HSE06 gives Al2SeS2 (C2/c) a calculated smallest direct gap of 3.26 eV and a ρ_calc of 3.61 g/cm³.
r2SCAN+rVV10 predicts that rhombohedral double perovskite Sr2CrOsO6 has a calculated smallest direct gap of 1.44 eV.
r2SCAN predicts that TiVO3N (P-1) (spin-unpolarized) has a calculated smallest direct gap of 2.10 eV.
HSE06+D3 predicts that Li4NbSe2Cl3 (P-6m2) has a calculated smallest direct gap of 1.82 eV, a ρ_calc of 4.02 g/cm³ and an energy relative to the most stable decomposition products of 13 meV atom⁻¹.
r2SCAN gives Eu2ZrNb2O10 (C2/c) a calculated smallest direct gap of 0.33 eV.
HSE06 gives K2Te (potassium telluride) (Fm-3m) a calculated smallest direct gap of 3.05 eV.
HSE06 predicts that CdInGaTe4 (I-4) has a calculated smallest direct gap of 1.33 eV and a ρ_calc of 5.59 g/cm³.
r2SCANh gives double perovskite Pb2MgTeO6 (R-3) a calculated smallest direct gap of 4.38 eV, a ρ_calc of 8.69 g/cm³ and an energy relative to the most stable decomposition products of 5 meV atom⁻¹.
HSE06 gives CsLiCd2S3 (Pmm2) a calculated smallest direct gap of 2.38 eV, a ρ_calc of 4.15 g/cm³ and an energy relative to the most stable decomposition products of 78 meV atom⁻¹.
HSE06 predicts that ZnCl2 (Pnma) has a calculated smallest direct gap of 5.23 eV.
HSE06 predicts that MgGaSe2Br (P-3m1) has a calculated smallest direct gap of 1.66 eV.
HSE06 predicts that ordered Ba0.5Ca0.5I2 (C2/m) has a calculated smallest direct gap of 4.49 eV.
HSE06 predicts that Cs2PdBrF3 (Amm2) has a calculated smallest direct gap of 3.33 eV.
HSE06 predicts that Sr2Sc2B2O5(BO3)2 (P-1) has a calculated smallest direct gap of 6.50 eV.
r2SCAN+D4 predicts that GeSiH6Br2 (P-1) has a calculated smallest direct gap of 5.03 eV.
r2SCAN gives SrO2 (strontium peroxide) (P6_3/mmc) a calculated smallest direct gap of 3.65 eV.